RPBE predicts that Zn at the Cu(111)/TiN(111) coincidence interface with N-terminated TiN (one solute atom per 0.66 nm², matched at 4:3 surface cells, rotated by 30°, TiN strained by -2.4% and -2.4%) (remark: not checked against measurements; an idealized interface, with no sites tried inside the TiN) has a segregation energy from a substitutional site in bulk Cu (negative if bound) (most stable site) of -0.01 eV. RPBE + defect scattering theory gives a Pt self-interstitial in Al2Pt (space group #225) (remark: not checked against measurements; spin-orbit coupling would change it) a residual resistivity in the dilute limit of 4.21 μΩ cm per at.%. optB88-vdW//rev-vdW-DF2 gives COH(ads) → OH(ads) + C(ads) on mixed-terminated (Al/Rh) RhAl(110) (remark: not checked against measurements) a reaction energy (each species adsorbed separately) of 0.11 eV. DFT (r2SCAN) gives an In atom (bonded to 6 O at 2.14 to 2.34 Å) in a-InGaZnO (In:Ga:Zn = 5:1:6) (defect-free, quenched sample 3) (remark: such values missed their lab check, which had only other elements; a learned potential made the glass) a quadrupole coupling C_Q of ¹¹⁵In of -44 MHz and a field-gradient asymmetry η of 0.59. rev-vdW-DF2 gives solid Ir4F20 (molecular crystal, space group P21/c, 2 formula units per primitive cell, hypothetical packing copied from the Rh analogue) (remark: this method missed its lab check on differences between like compounds; melting and decomposition are ignored; the crystal's vibrations may need more k-points; this functional's sublimation energies depend on the pseudopotentials) a log10 of the vapor pressure in Pa (25 °C) of -1.5, a log10 of the vapor pressure in Pa (50 °C) of 0.1, a log10 of the vapor pressure in Pa (100 °C) of 2.5, a log10 of the vapor pressure in Pa (150 °C) of 4.4 and a sublimation temperature at a vapor pressure of 1 Torr of 364 K. transition-state theory on rev-vdW-DF2//r²SCAN+rVV10 predicts that the reaction Mo(PhEt)2 → C16H19Mo* + H* (by C-H scission, on the surface's metal atoms; Mo(PhEt)2 = bis(ethylbenzene)molybdenum) at a full inhibitor layer of 3-hexyne (bound by hexyne → C6H9* + ½ H2; 2.8 per nm²), less one molecule per cell, on bare TiN(100) (1.78 nm² cell, gas at 10 Pa) (remark: not checked against measurements; a spectator ligand has slipped on or left its metal; an unconfirmed saddle; with estimated vibrations) has a log10 of the reverse rate constant in s⁻¹ (250 °C) of 11.7. HISS predicts that a Rh dopant on a Si site in zinc-blende SiGe (an ordered alloy, net spin 1 μB at charge 0 and 0 μB at charge -1) (remark: the same atoms are lower as another defect; from an extrapolated curve; such barriers missed their lab check, and real ones can be far lower) has a classical capture barrier from the configuration-coordinate curves (electron capture at charge 0) of 0.07 eV and a classical capture barrier from the configuration-coordinate curves (hole capture at charge -1) of 1.02 eV. harmonic transition-state theory on RPBE//rev-vdW-DF2 predicts that the reaction CH3CNCH3* + O* → CH3NCCH2* + OH* on the Ru(10-11) surface has a log10 of the forward rate constant in s⁻¹ (200 °C, per site at unit coverages) of -0.3, a log10 of the forward rate constant in s⁻¹ (300 °C, per site at unit coverages) of 1.9, a log10 of the forward rate constant in s⁻¹ (400 °C, per site at unit coverages) of 3.5 and a log10 of the backward rate constant in s⁻¹ (300 °C, per site at unit coverages) of 5.9. a collision-limit estimate on ωB97M(2)//PBE0-D3(BJ) predicts that the gas-phase reaction MoO2Cl2(py) → MoO2Cl2 + pyridine (py: pyridine) (remark: not checked against measurements) has a log10 of an upper bound on the high-pressure rate constant in s⁻¹ (200 °C) of 9.8, a log10 of an upper bound on the high-pressure rate constant in s⁻¹ (300 °C) of 11.3 and a log10 of an upper bound on the high-pressure rate constant in s⁻¹ (400 °C) of 12.4. ωB97X-D3(BJ) predicts that gaseous ZrCp(NMe2)⁻ (quartet, anion of: (cyclopentadienyl)(dimethylamido)zirconium) (remark: a ground state's spin is unsure) has a zero-point energy of 4.427 eV. ωB97M-V//r²SCAN+rVV10 gives NH3 adsorbed on a bare MgO(100) slab (coverage 0.71 per nm², intact) an adsorption energy (negative if bound) of -0.65 eV. ωB97M-V//ωB97X-D3(BJ) gives gaseous RuCpCl(CO)2⁺ (cation of: dicarbonylchloro(cyclopentadienyl)ruthenium) a ground-state spin multiplicity of 2. r²SCAN+rVV10 predicts that Ru(EtCp)2 adsorbed on bare monoclinic HfO2(-111) (coverage 0.76 per nm², intact) (remark: not checked against measurements) has an adsorption energy (negative if bound) of -1.26 eV. r²SCAN ΔSCF on r²SCAN+rVV10 geometries gives an F atom (in C2F3O2; bonded to C; one of 3 alike) of reacted CF3COOH (split into C2F3O2 (on Si) and H (on Si)) on bare Si(100) in the p(2×2) buckled-dimer reconstruction (coverage 0.85 per nm²) (remark: other products may be lower) a core-level F 1s binding energy (from the vacuum level of the adsorbate-free surface, calibrated to one measured line) of 692.52 eV. r²SCAN-D4//ωB97X-D3(BJ) gives the ZrI3 + I⁺ + 2e⁻ channel in the electron ionization of gas-phase ZrI4 (remark: not checked against measurements; includes a large, rough spin-orbit shift) a thermochemical threshold energy at 0 K of 13.79 eV. r²SCAN + a Boltzmann size-effect model gives Pd2LaSi2 (space group #139) ((110) top surface, current along [1-11], single crystal with fully diffuse surfaces) (remark: not checked against measurements; its bulk resistivity comes from a calculation that missed its lab check) a square-wire resistivity at 295 K (5 nm wide) of 33.6 μΩ cm, a square-wire resistivity at 295 K (10 nm wide) of 23.7 μΩ cm and a square-wire resistivity at 295 K (20 nm wide) of 18.9 μΩ cm. B2GP-PLYP-D3(BJ)//ωB97X-D3(BJ) predicts that the gas-phase dissociative electron attachment e⁻ + WOF4(NHMe2) → WF4(NHMe2)⁻ (as loosely held pieces) + O (remark: not checked against measurements; a ground state's spin is unsure) has a thermochemical threshold energy at 0 K of 6.62 eV. ωB97M-V/SMD//B3LYP-D4 predicts that H3PO4-assisted hydrolysis of the Si–N bond in the silicon oxynitride cluster model Si(OSiH3)2(NH2)-NHSiH3 in aqueous solution (3 further explicit waters, etchant at 1 mol/L, associative path) (remark: this method missed its lab check) has a Gibbs energy of the third intermediate relative to the separated reactants (adduct, 25 °C) of -19.2 kJ/mol, a Gibbs energy of the fourth transition state relative to the separated reactants (2 H transfers, 25 °C) of -11.3 kJ/mol, a Gibbs energy of the fourth intermediate relative to the separated reactants (adduct, 25 °C) of -24.5 kJ/mol, a Gibbs energy of the fifth transition state relative to the separated reactants (Si-O breaks, 25 °C) of 4.1 kJ/mol, a Gibbs energy of the fifth intermediate relative to the separated reactants (adduct, 25 °C) of -18.7 kJ/mol and a Gibbs energy of the sixth transition state relative to the separated reactants (Si-N breaks, 25 °C) of 3.8 kJ/mol. r²SCAN-D4//ωB97X-D3(BJ) gives the gas-phase ion-pair formation e⁻ + Fe(CO)4(NCMe) → Fe(CO)3(NCMe)⁻ + CO⁺ + e⁻ (NCMe: acetonitrile) (remark: not checked against measurements; the double hybrid and the other functionals disagree) a thermochemical threshold energy at 0 K of 13.93 eV. B2GP-PLYP-D3(BJ)//ωB97X-D3(BJ) predicts that the Ni(NH2) + Br⁺ + 2e⁻ channel in the electron ionization of gas-phase NiBr(NH2) (remark: not checked against measurements; spin-contaminated; an electronic state is unsure) has a thermochemical threshold energy at 0 K of 15.77 eV. harmonic transition-state theory on r²SCAN+rVV10//rev-vdW-DF2 gives MoO2Cl2* → MoOCl2* + O* on Mo(321) precovered with 10.8 O/nm² (1.11 nm² cell) (remark: the same calculation in rev-vdW-DF2 missed its lab check on clean surfaces' barriers; the barrier may be far too high, as the path may not begin at the reactant's lowest pose; the saddle has no imaginary mode on a rigid slab; the layer rearranges into a higher form than its reference, and a lower one may exist; an earlier saddle may be higher; may be too fast, as any rise to the separated fragments isn't counted) a log10 of the reaction probability per collision from the gas (300 °C, if the layer doesn't block it) of 0.0. DFT (LDA) gives Be-substituted polar orthorhombic Hf0.5Zr0.5O2 with Be on 9.38% of cation sites and 4.69% of the O sites vacant to compensate it (stress-free, one quasi-random Zr15Hf14Be3O61 cell) (remark: not checked against measurements) a lattice constant a of 5.178 Å, a lattice constant b of 4.964 Å and a lattice constant c of 5.026 Å. DD-r²SCAN predicts that the complex formed by an As dopant on a Si site and interstitial H in low quartz (SiO2) (net spin 0 μB at charge 0 and 1 μB at charge -1) (remark: it has rearranged away from the named sites; one charge is never the lowest (negative U)) has a transition level above valence band (0/-1) of 8.96 eV and a transition level below conduction band (0/-1) of 1.62 eV. B2GP-PLYP-D3(BJ)//ωB97X-D3(BJ) predicts that the gas-phase dissociative ionization e⁻ + Ru(CO)3(NMe3) → Ru(CO)3⁺ + NMe3 + 2 e⁻ (remark: not checked against measurements) has a thermochemical threshold energy at 0 K of 9.61 eV.